| Formula | Space group | Case | Functional | Remark | Result |
|---|---|---|---|---|---|
| hexagonal YInO$_3$ | P6$_3$cm | conduction electrons | HSE06 + spin-orbit coupling | - | 900 K Seebeck coefficient when doped to 1e+18 carriers per cubic centimeter -522 uV/K; 900 K Seebeck coefficient when doped to 1e+19 carriers per cubic centimeter -326 uV/K; 900 K Seebeck coefficient when doped to 1e+20 carriers per cubic centimeter -147 uV/K |
| tetragonal AgHg$_2$AlTe$_4$ | I$\bar{4}$2m | conduction electrons | r2SCAN + spin-orbit coupling | The undoped crystal's own electrons and holes change the coefficient by 10 μV/K or more up to 10¹⁸ per cm³ at 600 K and up to 10¹⁸ at 900 K, and the second set's often at heavier doping and lower temperature too. Those values hang on the gap, and on giving electrons and holes the same relaxation time. r2SCAN usually makes a gap too narrow. HSE06 gives these bands a gap of 0.74 eV | 900 K Seebeck coefficient when doped to 1e+18 carriers per cubic centimeter -186 uV/K; 900 K Seebeck coefficient when doped to 1e+19 carriers per cubic centimeter -160 uV/K; 900 K Seebeck coefficient when doped to 1e+20 carriers per cubic centimeter -108 uV/K |
| orthorhombic Sn$_3$O$_4$ | Pbam | conduction electrons | HSE06 + spin-orbit coupling | - | 900 K Seebeck coefficient when doped to 1e+18 carriers per cubic centimeter -722 uV/K; 900 K Seebeck coefficient when doped to 1e+19 carriers per cubic centimeter -524 uV/K; 900 K Seebeck coefficient when doped to 1e+20 carriers per cubic centimeter -326 uV/K; 900 K Seebeck coefficient when doped to 1e+21 carriers per cubic centimeter -132 uV/K |
| monoclinic CaHfSiO$_5$ | C2/c | free holes | HSE06 + spin-orbit coupling | - | 900 K Seebeck coefficient when doped to 1e+18 carriers per cubic centimeter 812 uV/K; 900 K Seebeck coefficient when doped to 1e+19 carriers per cubic centimeter 614 uV/K; 900 K Seebeck coefficient when doped to 1e+20 carriers per cubic centimeter 416 uV/K; 900 K Seebeck coefficient when doped to 1e+21 carriers per cubic centimeter 218 uV/K |